Computed values

Task: estimate the PBEsol at r2SCAN's lattice result for the (C_N + S_N) complex in c-boron nitride (charge +1, Cs symmetry).
Answer: mean distance from C to 3 B neighbours (for the defect's C, 96-site cell, one k-point) 1.572 Å